With r2SCAN, we obtain for PTa(110) surface (I41md) (5.9 Å film) a surface energy of 2.39 J/m2. Calculations on ordered Cd0.4Zn0.6Se0.4Te0.6(11-20) surface (R3m) (8.7 Å film) with PBE yield an ionization energy of 5.45 eV.